First-principles data

GeTe2, (001) film, about 12 Å thick, with S for the outermost Te
functional: BEEF-vdW
electron affinity χ: 4.90 eV

CdZnS2(100) slab (P-4m2, tetragonal), 13.8 Å film
functional: DFT (LDA)
electron affinity χ: 4.23 eV

GaAlP2(001) slab (P21/m, monoclinic), 6.4 Å film
functional: DFT-HSE06
electron affinity χ: 2.92 eV

Zn6S5Se(100) slab (C2, monoclinic), 17.2 Å film
functional: DFT (LDA)
electron affinity χ: 4.10 eV

ZrI2, sheet
functional: sX-LDA
electron affinity χ: 3.89 eV

InSbS (C2/m), sheet, 1 layer
functional: r2SCAN+D3(BJ)
electron affinity χ: 3.39 eV

Be2Y2SiO7(100) slab (P-421m, tetragonal), 3.6 Å film
functional: DFT-r2SCAN
electron affinity χ: 1.84 eV

Na2ZnSiSe4(100) slab (I-4, tetragonal), 6.7 Å film
functional: DFT-HSE06
electron affinity χ: 3.05 eV

ScInZnSe3(110) slab (Cmcm, orthorhombic), 11.2 Å film
functional: vdW-DF
electron affinity χ: 3.41 eV

In2AlBSb4 (Cm), (010) surface, 4.3 Å film
functional: DFT-PBEsol
electron affinity χ: 3.98 eV

K2SnBr4 (C2/m), (100) surface, 12.4 Å film
functional: DFT-HSE06
electron affinity χ: 3.24 eV

Cs2PdHgCl6 (I4/mmm), (100) surface, 3.7 Å film
functional: optB88-vdW
electron affinity χ: 3.99 eV

WMoS3Te (Cm), sheet, 2 layers
functional: DFT-r2SCAN
remark: doubtful
electron affinity χ: 5.53 eV

LuNbO4(001) slab (C2/m, monoclinic), 13.5 Å film
functional: r2SCAN+D3(BJ)-ATM+SOC
electron affinity χ: 3.98 eV

ThNI, Br substituting for I in a sheet, 12.5% Br
functional: DFT-HSE06
electron affinity χ: 2.70 eV

KGaSe2(001) slab (C2/c, monoclinic), 10.7 Å film
functional: DFT-r2SCAN
electron affinity χ: 2.58 eV

K2CdGeO4(100) slab (I-4, tetragonal), 5.9 Å film
functional: DFT (LDA)
electron affinity χ: 2.49 eV

Cs2MnBr6(111) slab (Fm-3m, cubic), 12.2 Å film
functional: HISS
electron affinity χ: 5.63 eV

Sr2ZnPAs (Cmc21), (110) surface, 12.2 Å film
functional: DFT-r2SCAN
electron affinity χ: 1.71 eV

CuIn2AsS2(100) slab (I-4m2, tetragonal), 4.1 Å film
functional: HSE12
electron affinity χ: 3.79 eV

ZrS3, isolated sheet
functional: DFT-r2SCAN
electron affinity χ: 4.77 eV

Zr2N2O(100) slab (I4/mmm, tetragonal), 12.0 Å film
functional: DFT (LDA)
electron affinity χ: 3.14 eV

W2Mo3Se10, sulfur dopant on a selenium site (site 2 of 5) in a sheet, 1 in 20
functional: DFT-r2SCAN
remark: doubtful
electron affinity χ: 3.97 eV

WTi2SiC4(11-20) slab (P3m1, trigonal), 6.5 Å film
functional: DFT-HSE06
remark: doubtful: this k-mesh is coarse for a metal
electron affinity χ: 3.46 eV